DFT results

DFT (r2SCAN) gives In3Ge (I4/mmm) an average Fermi velocity of 11.09 10⁵ m/s, a direction-averaged Drude plasma frequency of 9.715 eV, a free-carrier plasma energy in the ab plane of 9.325 eV, an ω_p ∥ c of 10.45 eV, a direction-averaged resistivity scaling figure of merit (ρ_0λ) of 7.172 10⁻¹⁶ Ω m² and a basal-plane ρλ of 7.563 10⁻¹⁶ Ω m².

LAK predicts that L12 Pt3Ag (-1% uniaxial strain along [110]) has an average Fermi velocity of 4.081 10⁵ m/s, a strain energy E_s of 0.716 meV/atom and a stress along the uniaxial loading direction (positive for tension) of -1.487 GPa.

MS-B86bl gives MoSi2 (P4/mmm) (on the lattice of MoAl2) (remark: doubtful) an average Fermi velocity of 6.954 10⁵ m/s.

PBEsol+D3(BJ) predicts that MgSn (P-6m2, #187) (remark: doubtful) has an average Fermi velocity of 12.69 10⁵ m/s.

PBEsol+SOC predicts that YGaSi2 (P4/mmm, #123) (on the lattice of YGaAl2) (remark: doubtful) has an average Fermi velocity of 6.879 10⁵ m/s.

BLYP predicts that HfPtCu2 (P4/mmm, #123) (remark: doubtful) has an average Fermi velocity of 2.880 10⁵ m/s.

r²SCAN+rVV10 gives MoAg3 (Pmmm, #47) (remark: doubtful) an average Fermi velocity of 3.735 10⁵ m/s.

DFT (LDA) predicts that Rh3Cu (P4/mmm, #123) (on the lattice of Ag3Cu) (remark: doubtful) has an average Fermi velocity of 3.096 10⁵ m/s.

hybrid DFT (HSE06) predicts that Sr2AgMg (P4/mmm, #123) (remark: doubtful) has an average Fermi velocity of 5.119 10⁵ m/s.

N12 predicts that L10 AuCu (P4/mmm) (-0.8% uniaxial strain along [001]) (remark: doubtful) has an average Fermi velocity of 9.815 10⁵ m/s.

hybrid DFT (HSE06) gives CaAg2Sn (Fm-3m) (remark: doubtful) an average Fermi velocity of 10.71 10⁵ m/s.

MS-B86bl predicts that YGaGe2 (P4/mmm, #123) (remark: doubtful) has an average Fermi velocity of 7.782 10⁵ m/s.

HISS predicts that α-tantalum hemicarbide (P-3m1, #164) (+3.6% shear strain between [11-20] and [1-100]) (remark: doubtful) has an average Fermi velocity of 5.324 10⁵ m/s.

PBEsol+D3(BJ) predicts that GaSn (P-6m2, #187) (remark: doubtful) has an average Fermi velocity of 13.47 10⁵ m/s.

AM05 gives AlPt (P4/mmm, #123) (remark: doubtful) an average Fermi velocity of 9.431 10⁵ m/s.

DFT (LDA) gives Ba3Sr (Cmmm) (remark: doubtful) an average Fermi velocity of 2.947 10⁵ m/s.

r²SCAN+rVV10 gives PdNi2Sn (P4/mmm, #123) an average Fermi velocity of 1.697 10⁵ m/s.

DFT (r2SCAN) gives YHfInAl (P4mm, #99) (remark: doubtful) an average Fermi velocity of 3.517 10⁵ m/s.

WC gives IrCu3 (Pm-3m, #221) an average Fermi velocity of 3.638 10⁵ m/s.

optB86b-vdW predicts that Hg2Zn (P-3m1, #164) (remark: doubtful) has an average Fermi velocity of 11.94 10⁵ m/s.

DFT (PBEsol) predicts that NiIr3 (Pm-3m) has an average Fermi velocity of 3.204 10⁵ m/s, an electron spin polarization in an energy window around E_F of 0.39 %, a VRH shear modulus G of 172.0 GPa, a VRH-averaged elastic modulus E of 441.1 GPa, an elastic tensor component C11 of 515.9 GPa and an elastic tensor component C12 of 248.8 GPa.

OFR2 predicts that VRh2Pt (P4/mmm) has an average Fermi velocity of 3.210 10⁵ m/s.

DFT (PBEsol) gives InZn (Pmmn, #59) (remark: doubtful) an average Fermi velocity of 12.56 10⁵ m/s.

DFT (LDA) predicts that TiTaMoAl (F-43m, #216) (remark: doubtful) has an average Fermi velocity of 2.438 10⁵ m/s.